Computed values

DFT-PBE run on As2 La1 Ru2 (I4/mmm, #139) finished: mass density = 8.48 g cm⁻³, ΔE vs. competing phases = -16 meV/atom, cohesive energy (E_coh) = 5.49 eV atom⁻¹, DOS at EF = 0.51 per eV per atom
DFT-PBEsol run on double perovskite Ba₂EuSbO₆ finished: f-electron excitation energy to the unoccupied bands in the Hubbard-I approximation = 8.2 eV
DFT (r2SCAN) run on Cu1 Si1 Ta1 (Pnma, #62), non-spin-polarized finished: mass density = 10.96 g cm⁻³, cohesive energy (E_coh) = 5.93 eV atom⁻¹, DOS at EF = 0.092 per eV per atom
DFT (r2SCAN) run on H6 Rh2 Sr1 (Fd-3m, #227) finished: ΔHf = -0.40 eV atom⁻¹
r2SCAN+rVV10 run on V3O2F4 (Pbcn) finished: net spin moment = 0.78 Bohr magnetons per atom
DFT (r2SCAN) run on Cu1 In1 Mg1 Pt1 (F-43m, #216) finished: mass density = 10.18 g cm⁻³, ΔE vs. competing phases = 56 meV/atom, cohesive energy (E_coh) = 3.88 eV atom⁻¹, DOS at EF = 0.28 per eV per atom
DFT (r2SCAN) run on Ti4MnGa3 (I4/mcm) finished: net spin moment = 0.04 Bohr magnetons per atom
r2SCAN+rVV10 run on BiPd3O4 (Pm-3n) finished: average volume per atom = 12.6 A^3/atom
DFT (r2SCAN) run on Mg1 Si1 Yb1 (P-62m, #189) finished: ΔHf = -0.54 eV atom⁻¹
DFT (r2SCAN) run on Na1 Ni1 O5 V1 (P-1, #2) finished: ΔHf = -1.79 eV atom⁻¹
DFT-PBE run on holmium sesquisulfide (Pnma, #62) finished: shear modulus μ = 43 GPa, elastic modulus = 109 GPa
DFT-PBE run on Li1 Rh2 Si2 (P4/mbm, #127) finished: net spin moment = 0.00 Bohr magnetons per atom